Ga3PAs2 (No. 15)
functional: optB88-vdW
near-Fermi-level density of states (DOS, window half-width ≈ 0.4 eV): 0.473 states/eV per atom